First-principles data

Compound	Symmetry	Case	Functional	Remark	Result
amorphous indium gallium zinc oxide with an atomic ratio of In:Ga:Zn = 3:1:2	-	Zn atom (neighbours O at 1.89, 1.98 and 2.01 Å; H at 1.72 Å; nearest metal Ga at 3.12 Å; 1.72 Å from the defect) at an O vacancy holding two H (charge 0; as two H on metals; the missing O was bonded to 1 In, 1 Ga and 2 Zn; nearest metals Zn at 1.9 Å, Ga at 1.9 Å, Zn at 2.2 Å, In at 2.8 Å and Ga at 3.4 Å)	DFT-r2SCAN	not checked against measurements; a learned potential made the glass; with the core hole its sign may differ	initial-state Zn 1s core-level binding energy shift relative to the Zn average in the defect-free film 0.28 eV; Zn 1s binding energy shift in the initial-state approximation, relative to the same atom without the defect 0.02 eV
gas-phase reaction ReCp(CO)2(PMe3) → ReCp(CO)(PMe3) + CO	-	-	r2SCAN-D4//PBE0-D3(BJ)	not checked against measurements; a ground state's spin is unsure	bond dissociation enthalpy at 298 K 336.4 kJ/mol
*CH3C(CH)CC(CH)CH3 → *CH3C(C)CC(CH)CH3 + *H over Ru(10-11)	-	-	r2SCAN+rVV10//rev-vdW-DF2	the same calculation in rev-vdW-DF2 missed its lab check	forward activation barrier from the adsorbed reactant 0.67 eV
C-type dysprosium(III) oxide	-	molybdenum incorporated on the dysprosium sublattice (MoDy), on the 8a site with 6 O neighbours at a mean 2.28 Å	DD-RSH-CAM	-	nearest-neighbour Mo–O distance, charge state +3 1.91 Å; magnitude of the Mo displacement from its lattice site for defect charge +3 0.00 Å; nearest-neighbour Mo–O distance, charge state +2 1.98 Å; magnitude of the Mo displacement from its lattice site for defect charge +2 0.00 Å; nearest-neighbour Mo–O distance, charge state +1 2.03 Å; magnitude of the Mo displacement from its lattice site for defect charge +1 0.00 Å
amorphous HfO2 film surface with an areal OH density of 6.7/nm²	-	reaction O-[C3H9Si]* + Hf(NMe2)4 → O-Hf(NMe2)3* + [C3H9Si]NMe2 (Hf(NMe2)4 = tetrakis(dimethylamido)hafnium) at a full inhibitor layer of hexamethyldisilazane (bound by SiMe3(NHSiMe3) + H* → SiC3H9* + SiC3H11N; 2.5 per nm²), less one molecule per cell,, 1.19 nm² cell, gas at 10 Pa	transition-state theory on ωB97M-V//r2SCAN+rVV10	not checked against measurements; from a constrained structure, not a true saddle; one patch of a glass that a learned potential made; other bonds change too; with estimated vibrations	log10[k(250 °C)/s⁻¹] for the adsorbed precursor state reacting -0.7
amorphous Ru80P20	-	melt-quenched	r2SCAN on PBEsol geometries	a learned potential made the glass	approximate Ru contribution to the projected density of states at the Fermi level 99 %; approximate P contribution to the projected density of states at the Fermi level 1 %
amorphous SiO2 film surface with an areal OH density of 4.1/nm²	-	reaction OH* + toluidine → C7H8N* + H2O (toluidine = p-toluidine), 1.45 nm² cell	optB88-vdW//r2SCAN+rVV10	not checked against measurements; one patch of a glass that a learned potential made; the slab has a lower form	E(adsorbed products) − E(separated reactants) -0.65 eV; net reaction energy with reactants and products at infinite separation -0.12 eV; E_des of the gaseous product 0.53 eV
clean Si(001)-2×1, with its top layer of Ge	-	reaction GeH4(g) → GeH3* + H* (dissociative adsorption) at the two atoms of one dimer (bare Ge and bare Ge), 2.36 nm² cell	RPBE//r2SCAN+rVV10	not checked against measurements	E_ads before reaction (negative = bound) 0.03 eV; reaction energy with the separated reactants as the zero of energy, to the product -1.03 eV
4H-silicon carbide	-	pair made of phosphorus incorporated on the carbon sublattice and the carbon vacancy (PC–VC), 4H polytype, charge +1, on the C site with 4 Si at 1.89 Å and the C site with 4 Si at 1.88 to 1.90 Å, atom: C with 4 Si at 1.89 to 1.96 Å, 3.0 Å from the defect	DFT-r2SCAN	-	C Bader charge q (ground state) -2.64 e; change in C Bader charge relative to the perfect crystal 0.09 e
single adatom of Mo on W(110) with one quarter of its top-layer sites taken by Ru	-	-	r2SCAN+rVV10	not checked against measurements; the added element's arrangement is assumed	Ea for hopping along the fast-diffusion direction 1.019 eV
am-InGaZnO4	-	O atom (bonded to 3 In and 1 Zn; 2.86 Å from the defect) at interstitial H (charge -1; as a hydroxyl; nearest metals Zn at 2.4 Å, Ga at 2.4 Å, Zn at 2.7 Å, In at 3.1 Å and In at 3.3 Å)	HSE06 on r2SCAN geometries	such values missed their lab check; a learned potential made the glass; metals trap two of the electrons, and in HSE06 such forms are almost never as stable as charge +1; includes a lasting rearrangement of the glass	¹⁷O QCC (C_Q) -2.14 MHz
hafnium orthosilicate (HfSiO4)	I4_1/amd	nitrogen incorporated on the oxygen sublattice (NO), charge +2, spin 1/2, about C1 symmetry, nucleus: N with 1 O at 1.41 Å, 1 Si at 1.84 Å and 1 Hf at 2.19 Å, part of the defect and with the most spin	r2SCAN on HSE06 geometries	a lower, rearranged state exists; in a test radical the isotropic part was over 25% off the all-electron value	¹⁴N isotropic hyperfine coupling constant 63.8 MHz; nitrogen-14 anisotropic hyperfine parameter (A∥ − a)/2 42.3 MHz